Relaxed structures from a DFT study of the reaction O-H* + SnCl4 → O-SnCl3* + HCl (first ligand exchange) on hydroxylated α-Al2O3(0001), with 15.3 bridging OH per nm²

They can include metastable forms, forms that only their symmetry keeps from distorting, and reference structures, such as a clean host or a free molecule. Many lattices were held, and may come from another functional. Learned potentials proposed many of the starting structures, and made any amorphous part.

A slab (49 Al, 4 Cl, 21 H, 84 O and 1 Sn atoms), relaxed in r2SCAN+rVV10 with the first 35 atoms held:
159
Lattice="12.5758 0 0 -6.2879 10.891 0 0 0 25" pbc="T T F"
Al 0.001 0 6
Al 8.085 1.556 6
Al 3.594 3.112 6
Al -0.897 4.668 6
Al 7.187 6.224 6
Al 2.696 7.78 6
Al -1.796 9.335 6
O 11.002 0.59 6.137
O 1.299 1.069 6.137
O 3.871 1.453 6.137
O 6.511 2.146 6.137
O 9.383 2.625 6.137
O -0.621 3.009 6.137
O 2.019 3.702 6.137
O 4.892 4.181 6.137
O 7.464 4.565 6.137
O -2.472 5.258 6.137
O 0.401 5.737 6.137
O 2.972 6.121 6.137
O 5.612 6.814 6.137
O -4.091 7.293 6.137
O -1.519 7.677 6.137
O 1.121 8.369 6.137
O 3.994 8.848 6.137
O 6.565 9.233 6.137
O -3.37 9.925 6.137
O -0.498 10.404 6.137
O 2.074 10.789 6.137
Al 5.391 1.038 7.002
Al 0.899 2.594 7.002
Al 8.984 4.149 7.002
Al 4.492 5.705 7.002
Al 0.001 7.261 7.002
Al -4.491 8.817 7.002
Al 3.594 10.373 7.002
Al 2.697 0.52 7.28
Al 10.78 2.076 7.28
Al 6.288 3.629 7.279
Al 1.796 5.183 7.28
Al -2.693 6.741 7.276
Al 5.391 8.301 7.276
Al 0.897 9.856 7.278
O 4.28 0.067 8.276
O 6.79 0.558 8.273
O 9.598 0.93 8.277
O -0.217 1.625 8.274
O 2.294 2.122 8.285
O 5.106 2.492 8.279
O 7.868 3.18 8.278
O 10.378 3.671 8.272
O 0.618 4.043 8.281
O 3.374 4.734 8.287
O 5.882 5.226 8.279
O 8.696 5.6 8.272
O -1.113 6.288 8.275
O 1.401 6.776 8.278
O 4.202 7.151 8.282
O 6.97 7.846 8.275
O -3.09 8.339 8.273
O -0.279 8.708 8.273
O 2.485 9.401 8.279
O 4.992 9.891 8.281
O -4.77 10.269 8.269
Al 0.009 0.011 9.145
Al -0.899 4.663 9.148
Al 7.186 6.222 9.139
Al 2.689 7.778 9.133
Al -1.785 9.336 9.15
Al 8.084 1.553 9.153
Al 3.595 3.107 9.166
Al 5.387 1.038 9.612
Al 0.898 2.603 9.622
Al 8.973 4.147 9.606
Al 4.476 5.696 9.603
Al -0.004 7.251 9.608
Al -4.471 8.822 9.592
Al 3.591 10.375 9.609
O 8.299 7.186 10.447
O 1.313 8.263 10.44
O 6.586 9.474 10.432
O 8.364 0.115 10.463
O 11.185 0.471 10.465
O 1.107 0.963 10.455
O 3.862 1.678 10.452
O 6.698 2.034 10.453
O 9.193 2.517 10.458
O -0.635 3.229 10.453
O 2.206 3.609 10.506
O 4.684 4.082 10.482
O 7.447 4.796 10.455
O -2.299 5.148 10.451
O 0.207 5.624 10.46
O 2.969 6.32 10.508
O 5.784 6.714 10.455
O -1.516 7.901 10.456
O 3.82 8.719 10.473
O -3.178 9.813 10.453
O -0.675 10.295 10.46
Al 5.456 8.342 11.306
Al 2.696 0.508 11.39
Al 10.771 2.072 11.392
Al 6.275 3.63 11.386
Al -2.694 6.745 11.383
Al 0.909 9.853 11.394
Al 1.761 5.16 11.456
Al 12.553 0.034 11.723
Al 8.057 1.587 11.723
Al -0.948 4.684 11.705
Al 7.192 6.246 11.701
Al 2.65 7.781 11.675
Al -1.809 9.355 11.715
Al 3.575 3.115 11.752
O 5.131 2.641 12.537
H 4.634 6.274 12.515
O 6.953 0.431 12.603
O 9.595 1.1 12.564
O -0.443 1.539 12.623
O 2.422 1.969 12.553
O 7.639 3.12 12.601
O 10.503 3.557 12.591
O 0.564 4.22 12.583
O 5.971 5.187 12.552
O 8.704 5.766 12.555
O -1.338 6.212 12.606
O 1.569 6.665 12.565
H -0.609 6.855 12.617
O 4.274 7.22 12.583
O 6.766 7.774 12.575
O -2.951 8.227 12.583
H 7.515 8.394 12.638
O -0.265 8.871 12.566
O 2.31 9.274 12.617
O 5.131 9.737 12.568
H 3.049 9.909 12.649
O -4.782 10.421 12.56
O -2.225 10.862 12.612
H 4.792 0.614 12.661
H 0.306 2.16 12.674
H 8.391 3.735 12.653
O 3.168 4.579 12.8
H -1.706 3.308 13.445
H -2.614 7.964 13.444
H 5.499 9.461 13.414
H 7.3 0.204 13.47
H 9.773 1.338 13.475
H 2.612 1.772 13.479
H 5.368 2.772 13.464
H 0.581 4.518 13.504
H 6.16 4.93 13.467
H 8.869 5.964 13.477
H 1.425 6.639 13.517
H -0.134 9.158 13.472
H -4.593 10.66 13.47
H 4.304 7.409 13.554
Sn 3.21 4.591 14.777
Cl 5.46 3.905 15.387
Cl 1.006 5.417 15.424
Cl 3.956 6.817 15.473
Cl 2.502 2.461 15.621

A slab (49 Al, 4 Cl, 21 H, 84 O and 1 Sn atoms), relaxed in r2SCAN+rVV10 with the first 35 atoms held:
159
Lattice="12.5758 0 0 -6.2879 10.891 0 0 0 25" pbc="T T F"
Al 0.001 0 6
Al 8.085 1.556 6
Al 3.594 3.112 6
Al -0.897 4.668 6
Al 7.187 6.224 6
Al 2.696 7.78 6
Al -1.796 9.335 6
O 11.002 0.59 6.137
O 1.299 1.069 6.137
O 3.871 1.453 6.137
O 6.511 2.146 6.137
O 9.383 2.625 6.137
O -0.621 3.009 6.137
O 2.019 3.702 6.137
O 4.892 4.181 6.137
O 7.464 4.565 6.137
O -2.472 5.258 6.137
O 0.401 5.737 6.137
O 2.972 6.121 6.137
O 5.612 6.814 6.137
O -4.091 7.293 6.137
O -1.519 7.677 6.137
O 1.121 8.369 6.137
O 3.994 8.848 6.137
O 6.565 9.233 6.137
O -3.37 9.925 6.137
O -0.498 10.404 6.137
O 2.074 10.789 6.137
Al 5.391 1.038 7.002
Al 0.899 2.594 7.002
Al 8.984 4.149 7.002
Al 4.492 5.705 7.002
Al 0.001 7.261 7.002
Al -4.491 8.817 7.002
Al 3.594 10.373 7.002
Al 2.697 0.52 7.28
Al 10.779 2.076 7.28
Al 6.288 3.629 7.28
Al 1.796 5.183 7.28
Al -2.693 6.741 7.276
Al 5.391 8.301 7.276
Al 0.897 9.856 7.278
O 4.279 0.067 8.277
O 6.79 0.558 8.273
O 9.597 0.93 8.278
O -0.217 1.624 8.274
O 2.294 2.122 8.285
O 5.106 2.492 8.279
O 7.868 3.18 8.278
O 10.378 3.671 8.272
O 0.618 4.043 8.281
O 3.375 4.734 8.288
O 5.882 5.226 8.279
O 8.696 5.6 8.271
O -1.113 6.288 8.275
O 1.401 6.776 8.278
O 4.201 7.152 8.282
O 6.969 7.846 8.275
O -3.09 8.339 8.273
O -0.279 8.708 8.273
O 2.485 9.401 8.279
O 4.992 9.891 8.281
O -4.77 10.269 8.269
Al 0.009 0.011 9.145
Al -0.899 4.663 9.147
Al 7.186 6.221 9.139
Al 2.689 7.778 9.133
Al -1.786 9.336 9.15
Al 8.084 1.554 9.153
Al 3.595 3.107 9.167
Al 5.387 1.038 9.612
Al 0.898 2.603 9.622
Al 8.973 4.147 9.606
Al 4.476 5.695 9.604
Al -0.004 7.252 9.607
Al -4.472 8.822 9.592
Al 3.592 10.376 9.609
O 8.298 7.186 10.447
O 1.313 8.264 10.44
O 6.586 9.474 10.432
O 8.364 0.115 10.464
O 11.185 0.471 10.466
O 1.107 0.963 10.454
O 3.863 1.678 10.452
O 6.698 2.033 10.454
O 9.192 2.517 10.458
O -0.635 3.229 10.453
O 2.205 3.608 10.506
O 4.684 4.081 10.483
O 7.446 4.796 10.455
O -2.299 5.148 10.451
O 0.206 5.624 10.46
O 2.97 6.319 10.509
O 5.783 6.714 10.455
O -1.516 7.901 10.456
O 3.82 8.719 10.473
O -3.177 9.813 10.453
O -0.674 10.296 10.461
Al 5.456 8.342 11.306
Al 2.696 0.508 11.39
Al 10.772 2.072 11.393
Al 6.274 3.631 11.388
Al -2.695 6.745 11.383
Al 0.909 9.854 11.394
Al 1.761 5.16 11.455
Al 12.553 0.035 11.724
Al 8.058 1.587 11.723
Al -0.949 4.684 11.704
Al 7.191 6.245 11.702
Al 2.65 7.781 11.674
Al -1.809 9.355 11.716
Al 3.575 3.116 11.753
O 5.131 2.641 12.538
H 4.63 6.274 12.514
O 6.953 0.431 12.604
O 9.595 1.099 12.565
O -0.443 1.539 12.624
O 2.421 1.969 12.551
O 7.638 3.12 12.603
O 10.502 3.558 12.591
O 0.564 4.219 12.583
O 5.971 5.186 12.553
O 8.704 5.766 12.554
O -1.338 6.212 12.605
O 1.569 6.665 12.564
H -0.608 6.854 12.615
O 4.273 7.22 12.584
O 6.765 7.774 12.575
O -2.95 8.227 12.583
H 7.516 8.393 12.638
O -0.264 8.87 12.566
O 2.31 9.273 12.618
O 5.131 9.737 12.568
O -4.782 10.421 12.56
O -2.225 10.862 12.613
H 4.789 0.615 12.663
H 0.306 2.161 12.674
H 8.389 3.735 12.655
H 3.05 9.907 12.651
O 3.166 4.579 12.801
H -1.71 3.314 13.447
H -2.615 7.961 13.444
H 5.501 9.461 13.412
H 7.303 0.202 13.469
H 9.774 1.34 13.475
H 2.605 1.773 13.478
H 5.365 2.775 13.465
H 0.578 4.518 13.503
H 6.156 4.929 13.468
H 8.87 5.957 13.478
H 1.42 6.643 13.515
H -0.129 9.15 13.474
H -4.592 10.658 13.47
H 4.303 7.407 13.555
Sn 3.194 4.591 14.778
Cl 5.443 3.909 15.393
Cl 0.989 5.42 15.418
Cl 3.936 6.819 15.472
Cl 2.479 2.461 15.615

A slab (49 Al, 4 Cl, 21 H, 84 O and 1 Sn atoms), relaxed in r2SCAN+rVV10 with the first 35 atoms held:
159
Lattice="12.5758 0 0 -6.2879 10.891 0 0 0 25" pbc="T T F"
Al 0.001 0 6
Al 8.085 1.556 6
Al 3.594 3.112 6
Al -0.897 4.668 6
Al 7.187 6.224 6
Al 2.696 7.78 6
Al -1.796 9.335 6
O 11.002 0.59 6.137
O 1.299 1.069 6.137
O 3.871 1.453 6.137
O 6.511 2.146 6.137
O 9.383 2.625 6.137
O -0.621 3.009 6.137
O 2.019 3.702 6.137
O 4.892 4.181 6.137
O 7.464 4.565 6.137
O -2.472 5.258 6.137
O 0.401 5.737 6.137
O 2.972 6.121 6.137
O 5.612 6.814 6.137
O -4.091 7.293 6.137
O -1.519 7.677 6.137
O 1.121 8.369 6.137
O 3.994 8.848 6.137
O 6.565 9.233 6.137
O -3.37 9.925 6.137
O -0.498 10.404 6.137
O 2.074 10.788 6.137
Al 5.39 1.038 7.002
Al 0.899 2.594 7.002
Al 8.984 4.149 7.002
Al 4.492 5.705 7.002
Al 0.001 7.261 7.002
Al -4.49 8.817 7.002
Al 3.594 10.373 7.002
Al 2.696 0.519 7.279
Al 10.78 2.075 7.279
Al 6.289 3.631 7.278
Al 1.797 5.187 7.279
Al -2.694 6.742 7.279
Al 5.391 8.298 7.278
Al 0.899 9.854 7.278
O 4.276 0.067 8.278
O 6.788 0.559 8.276
O 9.598 0.931 8.278
O -0.215 1.622 8.279
O 2.296 2.115 8.277
O 5.107 2.488 8.277
O 7.869 3.178 8.278
O 10.381 3.671 8.276
O 0.616 4.044 8.278
O 3.377 4.734 8.279
O 5.889 5.226 8.275
O 8.7 5.599 8.277
O -1.114 6.29 8.278
O 1.397 6.784 8.278
O 4.209 7.156 8.278
O 6.972 7.846 8.278
O -3.093 8.339 8.276
O -0.281 8.711 8.277
O 2.48 9.402 8.279
O 4.99 9.894 8.276
O -4.773 10.268 8.276
Al 8.085 1.555 9.148
Al 3.595 3.11 9.15
Al 7.187 6.222 9.149
Al -1.794 9.334 9.149
Al -6.286 10.889 9.148
Al -0.896 4.667 9.15
Al 2.696 7.779 9.15
Al 5.387 1.038 9.606
Al 0.896 2.594 9.608
Al 8.981 4.15 9.606
Al 4.489 5.706 9.606
Al -0.001 7.263 9.608
Al -4.492 8.817 9.606
Al 3.59 10.374 9.607
O 8.359 0.117 10.463
O 11.188 0.478 10.461
O 1.112 0.964 10.463
O 3.869 1.678 10.461
O 6.695 2.035 10.46
O 9.195 2.518 10.46
O -0.623 3.232 10.461
O 2.204 3.59 10.464
O 4.704 4.077 10.462
O 7.462 4.788 10.46
O -2.287 5.144 10.464
O 0.212 5.631 10.461
O 2.967 6.345 10.456
O 5.801 6.7 10.459
O 8.299 7.187 10.462
O -1.522 7.9 10.458
O 1.309 8.262 10.469
O 3.803 8.745 10.465
O 6.565 9.456 10.455
O -3.186 9.813 10.464
O -0.687 10.297 10.458
Al 2.697 0.517 11.384
Al 10.78 2.072 11.382
Al 6.289 3.629 11.382
Al 1.796 5.186 11.383
Al -2.693 6.74 11.382
Al 5.395 8.295 11.377
Al 0.895 9.852 11.388
Al 12.555 0.018 11.714
Al 8.062 1.576 11.714
Al 3.569 3.133 11.717
Al -0.921 4.686 11.718
Al 7.166 6.243 11.716
Al 2.676 7.798 11.719
Al -1.819 9.354 11.715
O 4.224 7.313 12.54
O 6.927 0.446 12.583
H 4.826 0.6 12.637
O 9.602 1.098 12.553
O -0.426 1.536 12.628
O 2.449 1.997 12.607
O 5.111 2.66 12.566
O 7.661 3.095 12.624
O -2.045 3.552 12.604
H 8.417 3.708 12.645
O 0.621 4.211 12.564
O 3.167 4.655 12.624
O 6.045 5.109 12.608
H 3.919 5.274 12.638
O 8.708 5.766 12.562
O -1.321 6.209 12.623
O 1.543 6.669 12.594
H -0.565 6.823 12.638
O 6.763 7.763 12.622
O -2.94 8.22 12.606
H 7.517 8.38 12.646
O -0.276 8.878 12.555
O 5.141 9.772 12.589
H 3.033 9.937 12.647
O -4.768 10.433 12.563
O -2.218 10.876 12.624
H 0.328 2.152 12.65
O 2.281 9.315 12.664
H 2.857 1.707 13.427
H -1.651 3.261 13.431
H 6.457 4.817 13.426
H 1.919 6.398 13.435
H -2.535 7.932 13.429
H 5.52 9.486 13.425
H 7.247 0.194 13.452
H 9.764 1.337 13.466
H 5.269 2.943 13.467
H 0.791 4.474 13.469
H 8.875 6.032 13.467
H 4.414 7.501 13.46
H -0.121 9.134 13.466
H -4.606 10.698 13.469
Cl 2.946 7.075 15.647
Cl 4.101 10.709 15.553
Cl 0.352 9.954 15.7
Sn 2.477 9.247 16.25
Cl 2.527 9.256 18.554

A slab (49 Al, 4 Cl, 21 H, 84 O and 1 Sn atoms), relaxed in r2SCAN+rVV10 with the first 35 atoms held:
159
Lattice="12.5758 0 0 -6.2879 10.891 0 0 0 25" pbc="T T F"
Al 0.001 0 6
Al 8.085 1.556 6
Al 3.594 3.112 6
Al -0.897 4.668 6
Al 7.187 6.224 6
Al 2.696 7.78 6
Al -1.796 9.335 6
O 11.002 0.59 6.137
O 1.299 1.069 6.137
O 3.871 1.453 6.137
O 6.511 2.146 6.137
O 9.383 2.625 6.137
O -0.621 3.009 6.137
O 2.019 3.702 6.137
O 4.892 4.181 6.137
O 7.464 4.565 6.137
O -2.472 5.258 6.137
O 0.401 5.737 6.137
O 2.972 6.121 6.137
O 5.612 6.814 6.137
O -4.091 7.293 6.137
O -1.519 7.677 6.137
O 1.121 8.369 6.137
O 3.994 8.848 6.137
O 6.565 9.233 6.137
O -3.37 9.925 6.137
O -0.498 10.404 6.137
O 2.074 10.789 6.137
Al 5.391 1.038 7.002
Al 0.899 2.594 7.002
Al 8.984 4.149 7.002
Al 4.492 5.705 7.002
Al 0.001 7.261 7.002
Al -4.491 8.817 7.002
Al 3.594 10.373 7.002
Al 2.695 0.52 7.277
Al 10.778 2.075 7.276
Al 6.289 3.632 7.28
Al 1.799 5.188 7.276
Al -2.694 6.741 7.281
Al 5.391 8.296 7.279
Al 0.902 9.854 7.278
O 4.277 0.062 8.287
O 6.784 0.553 8.282
O 9.596 0.929 8.273
O -0.221 1.625 8.267
O 2.298 2.114 8.274
O 5.103 2.482 8.279
O 7.869 3.177 8.276
O 10.38 3.672 8.273
O 0.613 4.045 8.274
O 3.379 4.734 8.273
O 5.891 5.226 8.276
O 8.701 5.602 8.275
O -1.113 6.293 8.278
O 1.399 6.78 8.272
O 4.212 7.152 8.275
O 6.974 7.847 8.279
O -3.093 8.349 8.29
O -0.279 8.716 8.282
O 2.482 9.399 8.276
O 4.991 9.892 8.27
O -4.767 10.268 8.286
Al 12.565 0 9.137
Al 3.592 3.117 9.148
Al 2.702 7.772 9.149
Al 8.088 1.554 9.151
Al -0.903 4.67 9.15
Al 7.19 6.224 9.155
Al -1.785 9.334 9.15
Al 5.394 1.039 9.609
Al 0.886 2.614 9.592
Al 8.981 4.148 9.608
Al 4.497 5.701 9.609
Al 0.008 7.254 9.608
Al -4.489 8.818 9.617
Al 3.586 10.365 9.608
O 1.076 0.972 10.42
O 2.213 3.584 10.449
O -1.526 7.899 10.447
O 1.319 8.25 10.447
O 8.357 0.116 10.456
O 11.179 0.471 10.457
O 3.867 1.645 10.473
O 6.702 2.032 10.455
O 9.198 2.513 10.455
O -0.627 3.232 10.455
O 4.711 4.061 10.452
O 7.467 4.791 10.458
O -2.286 5.144 10.458
O 0.22 5.624 10.46
O 2.977 6.336 10.456
O 5.804 6.699 10.462
O 8.304 7.19 10.463
O 3.816 8.735 10.458
O 6.566 9.459 10.456
O -3.163 9.845 10.521
O -0.698 10.308 10.508
Al 2.606 0.556 11.299
Al 10.773 2.068 11.384
Al 6.304 3.63 11.392
Al 1.809 5.171 11.387
Al -2.693 6.729 11.393
Al 5.396 8.29 11.391
Al 0.926 9.837 11.387
Al 12.54 0.01 11.708
Al 8.064 1.572 11.72
Al 3.605 3.124 11.723
Al -0.914 4.681 11.717
Al 7.168 6.241 11.728
Al 2.685 7.785 11.717
Al -1.775 9.3 11.721
O 2.494 1.956 12.526
O 5.146 2.649 12.533
O -0.229 8.825 12.52
O -4.74 10.467 12.533
O 6.925 0.438 12.591
O 9.602 1.091 12.556
O -0.422 1.537 12.603
H 0.296 2.194 12.611
O 7.673 3.095 12.612
O -2.049 3.551 12.591
H 8.433 3.703 12.646
O 0.627 4.189 12.563
O 3.172 4.631 12.619
O 6.037 5.11 12.595
O 8.711 5.775 12.565
O -1.321 6.2 12.61
O 1.558 6.651 12.597
H -0.574 6.822 12.647
O 4.224 7.317 12.561
O 6.768 7.767 12.618
O -2.938 8.234 12.584
O 2.284 9.312 12.606
O 5.151 9.775 12.607
H 5.114 0.5 12.736
H 3.926 5.246 12.666
H 7.524 8.379 12.653
H 3.035 9.929 12.653
O -1.974 10.822 12.946
H -1.703 3.286 13.447
H 1.925 6.39 13.447
H 0.02 8.925 13.446
H -4.698 10.775 13.449
H 7.231 0.165 13.466
H 9.761 1.307 13.476
H 2.41 1.86 13.48
H 5.293 2.793 13.473
H 0.782 4.462 13.469
H 6.369 4.824 13.451
H 8.89 5.986 13.483
H 4.391 7.552 13.475
H -2.695 7.983 13.482
H 5.524 9.505 13.452
Sn -2.002 10.782 15.016
Cl 2.05 0.743 15.412
Cl 0.22 9.949 15.455
Cl 5.075 2.034 15.672
Cl -2.815 8.661 15.706

A slab (49 Al, 3 Cl, 20 H, 84 O and 1 Sn atoms), relaxed in r2SCAN+rVV10 with the first 35 atoms held:
157
Lattice="12.5758 0 0 -6.2879 10.891 0 0 0 25" pbc="T T F"
Al 0.001 0 6
Al 8.085 1.556 6
Al 3.594 3.112 6
Al -0.897 4.668 6
Al 7.187 6.224 6
Al 2.696 7.78 6
Al -1.796 9.335 6
O 11.002 0.59 6.137
O 1.299 1.069 6.137
O 3.871 1.453 6.137
O 6.511 2.146 6.137
O 9.383 2.625 6.137
O -0.621 3.009 6.137
O 2.019 3.702 6.137
O 4.892 4.181 6.137
O 7.464 4.565 6.137
O -2.472 5.258 6.137
O 0.401 5.737 6.137
O 2.972 6.121 6.137
O 5.612 6.814 6.137
O -4.091 7.293 6.137
O -1.519 7.677 6.137
O 1.121 8.369 6.137
O 3.994 8.848 6.137
O 6.565 9.233 6.137
O -3.37 9.925 6.137
O -0.498 10.404 6.137
O 2.074 10.789 6.137
Al 5.391 1.038 7.002
Al 0.899 2.594 7.002
Al 8.984 4.149 7.002
Al 4.492 5.705 7.002
Al 0.001 7.261 7.002
Al -4.491 8.817 7.002
Al 3.594 10.373 7.002
Al 2.695 0.516 7.278
Al 10.78 2.074 7.279
Al 6.291 3.63 7.278
Al 1.796 5.187 7.274
Al -2.695 6.743 7.278
Al 5.392 8.299 7.28
Al 0.899 9.857 7.278
O 4.279 0.069 8.278
O 6.79 0.562 8.278
O 9.6 0.933 8.277
O -0.214 1.619 8.279
O 2.298 2.113 8.271
O 5.111 2.491 8.277
O 7.871 3.179 8.281
O 10.382 3.669 8.277
O 0.615 4.043 8.275
O 3.379 4.734 8.278
O 5.889 5.225 8.279
O 8.702 5.598 8.279
O -1.117 6.293 8.272
O 1.399 6.786 8.274
O 4.206 7.152 8.279
O 6.972 7.843 8.278
O -3.093 8.338 8.275
O -0.284 8.713 8.278
O 2.477 9.404 8.279
O 4.991 9.893 8.277
O -4.773 10.264 8.274
Al 3.6 3.105 9.134
Al -0.905 4.668 9.145
Al 2.694 7.785 9.146
Al 8.091 1.558 9.155
Al 7.191 6.223 9.153
Al -1.802 9.339 9.153
Al -6.283 10.882 9.155
Al 5.396 1.037 9.612
Al 0.895 2.572 9.6
Al 8.984 4.152 9.616
Al 4.498 5.708 9.602
Al -0.015 7.281 9.594
Al -4.489 8.815 9.612
Al 3.597 10.377 9.611
O 2.216 3.591 10.434
O 0.199 5.641 10.423
O 8.366 0.129 10.458
O 11.192 0.478 10.464
O 1.119 0.95 10.454
O 3.871 1.675 10.453
O 6.698 2.04 10.469
O 9.206 2.524 10.47
O -0.605 3.232 10.465
O 4.694 4.082 10.48
O 7.461 4.79 10.467
O -2.279 5.139 10.473
O 2.958 6.337 10.459
O 5.8 6.703 10.456
O 8.305 7.182 10.465
O -1.524 7.901 10.46
O 1.305 8.253 10.472
O 3.809 8.734 10.454
O 6.566 9.451 10.462
O -3.179 9.81 10.462
O -0.674 10.295 10.462
Al 1.758 5.172 11.241
Al 2.703 0.503 11.403
Al 10.791 2.07 11.401
Al 6.294 3.633 11.406
Al -2.69 6.732 11.397
Al 5.397 8.295 11.4
Al 0.913 9.87 11.39
Al 12.561 0.013 11.725
Al 8.073 1.588 11.726
Al 3.581 3.106 11.694
Al -0.874 4.657 11.727
Al 7.163 6.244 11.716
Al 2.698 7.815 11.719
Al -1.796 9.342 11.719
O 2.428 2.015 12.535
O -1.27 6.221 12.541
O 4.215 7.305 12.533
O 6.942 0.455 12.602
O 9.61 1.11 12.571
O -0.41 1.537 12.617
O 5.102 2.676 12.569
O 7.659 3.105 12.628
O -1.997 3.55 12.63
O 0.694 4.314 12.585
O 3.167 4.695 12.632
O 6.014 5.125 12.592
O 8.693 5.774 12.592
O 1.541 6.689 12.648
H 0.632 7.069 12.637
O 6.766 7.763 12.619
O -2.939 8.222 12.598
H 7.508 8.392 12.645
O -0.244 8.877 12.573
O 2.281 9.33 12.607
O 5.131 9.776 12.589
O -4.764 10.436 12.572
O -2.215 10.859 12.617
H 4.812 0.598 12.669
H 0.348 2.146 12.655
H 8.4 3.733 12.678
H 3.94 5.308 12.661
H 3.041 9.938 12.654
H 7.312 0.188 13.449
H 9.777 1.353 13.483
H 2.542 1.915 13.487
H 5.256 2.838 13.5
H -1.601 3.265 13.46
H 6.325 4.882 13.468
H 8.755 6.087 13.496
H -1.356 6.164 13.501
H 4.312 7.394 13.487
H -2.636 8.058 13.494
H -0.111 9.159 13.481
H 5.437 9.504 13.458
H -4.595 10.684 13.483
Sn 1.649 5.081 14.175
Cl 1.992 3.061 15.408
Cl -0.256 5.867 15.423
Cl 3.272 6.325 15.398

A slab (49 Al, 3 Cl, 20 H, 84 O and 1 Sn atoms), relaxed in r2SCAN+rVV10 with the first 35 atoms held:
157
Lattice="12.5758 0 0 -6.2879 10.891 0 0 0 25" pbc="T T F"
Al 0.001 0 6
Al 8.085 1.556 6
Al 3.594 3.112 6
Al -0.897 4.668 6
Al 7.187 6.224 6
Al 2.696 7.78 6
Al -1.796 9.335 6
O 11.002 0.59 6.137
O 1.299 1.069 6.137
O 3.871 1.453 6.137
O 6.511 2.146 6.137
O 9.383 2.625 6.137
O -0.621 3.009 6.137
O 2.019 3.702 6.137
O 4.892 4.181 6.137
O 7.464 4.565 6.137
O -2.472 5.258 6.137
O 0.401 5.737 6.137
O 2.972 6.121 6.137
O 5.612 6.814 6.137
O -4.091 7.293 6.137
O -1.519 7.677 6.137
O 1.121 8.369 6.137
O 3.994 8.848 6.137
O 6.565 9.233 6.137
O -3.37 9.925 6.137
O -0.498 10.404 6.137
O 2.074 10.789 6.137
Al 5.391 1.038 7.002
Al 0.899 2.594 7.002
Al 8.984 4.149 7.002
Al 4.492 5.705 7.002
Al 0.001 7.261 7.002
Al -4.491 8.817 7.002
Al 3.594 10.373 7.002
Al 2.695 0.517 7.278
Al 10.78 2.076 7.28
Al 6.291 3.631 7.279
Al 1.795 5.186 7.276
Al -2.695 6.741 7.278
Al 5.393 8.3 7.279
Al 0.899 9.857 7.278
O 4.28 0.067 8.281
O 6.788 0.558 8.28
O 9.6 0.932 8.277
O -0.214 1.624 8.28
O 2.298 2.114 8.271
O 5.111 2.488 8.278
O 7.869 3.176 8.28
O 10.381 3.667 8.276
O 0.614 4.047 8.28
O 3.378 4.735 8.279
O 5.886 5.224 8.277
O 8.699 5.597 8.276
O -1.116 6.293 8.275
O 1.398 6.787 8.276
O 4.206 7.153 8.276
O 6.971 7.845 8.274
O -3.092 8.337 8.274
O -0.283 8.714 8.281
O 2.477 9.404 8.279
O 4.993 9.897 8.276
O -4.772 10.266 8.273
Al 3.599 3.104 9.135
Al 2.697 7.786 9.14
Al 8.09 1.556 9.155
Al -0.91 4.666 9.158
Al 7.188 6.222 9.151
Al -1.803 9.336 9.151
Al -6.28 10.889 9.156
Al 5.394 1.032 9.614
Al 0.892 2.581 9.605
Al 8.978 4.148 9.616
Al 4.499 5.706 9.603
Al -0.013 7.28 9.594
Al -4.492 8.817 9.607
Al 3.604 10.383 9.608
O 2.213 3.595 10.437
O 0.2 5.657 10.443
O 8.292 7.179 10.449
O 3.821 8.738 10.446
O 8.368 0.126 10.456
O 11.193 0.486 10.464
O 1.119 0.955 10.454
O 3.869 1.673 10.455
O 6.695 2.031 10.47
O 9.202 2.521 10.47
O -0.6 3.246 10.477
O 4.692 4.077 10.477
O 7.449 4.784 10.459
O -2.282 5.134 10.46
O 2.961 6.339 10.46
O 5.799 6.704 10.451
O -1.524 7.899 10.465
O 1.309 8.25 10.479
O 6.571 9.46 10.457
O -3.179 9.812 10.457
O -0.671 10.285 10.475
Al 1.76 5.177 11.251
Al 2.701 0.505 11.406
Al 10.792 2.084 11.406
Al 6.29 3.626 11.405
Al -2.724 6.719 11.371
Al 5.419 8.306 11.395
Al 0.924 9.86 11.376
Al -0.014 0.026 11.727
Al 8.069 1.58 11.727
Al 3.579 3.106 11.694
Al 7.146 6.238 11.722
Al 2.748 7.82 11.706
Al -1.811 9.335 11.714
Al -0.878 4.693 11.759
O 2.427 2.017 12.536
O 8.674 5.744 12.546
O 4.256 7.318 12.521
O 6.941 0.424 12.603
O 9.608 1.11 12.572
O -0.414 1.547 12.62
O 5.099 2.667 12.568
O 7.65 3.095 12.626
O -2.008 3.559 12.62
O 0.695 4.375 12.61
O 3.167 4.694 12.621
O 5.996 5.117 12.588
O -1.415 6.191 12.603
O 6.777 7.768 12.61
O -2.967 8.222 12.572
H 7.54 8.372 12.638
O -0.258 8.809 12.611
O 2.287 9.326 12.595
O 5.136 9.786 12.584
O -4.763 10.444 12.57
O -2.208 10.85 12.619
H 4.811 0.598 12.669
H 0.342 2.158 12.668
H 8.39 3.727 12.662
H 3.956 5.287 12.658
O 1.624 6.731 12.695
H 3.034 9.95 12.655
H -0.847 6.924 12.849
H 0.836 7.303 12.789
H 7.327 0.169 13.446
H 9.78 1.348 13.484
H 2.514 1.931 13.493
H 5.254 2.839 13.497
H -1.644 3.309 13.475
H 6.291 4.894 13.475
H 8.904 5.916 13.46
H 4.359 7.358 13.477
H -2.732 7.997 13.476
H -0.16 9.185 13.492
H 5.439 9.507 13.453
H -4.593 10.681 13.484
Sn 1.683 5.109 14.209
Cl 1.874 3.047 15.404
Cl 3.497 6.162 15.367
Cl -0.045 6.147 15.452
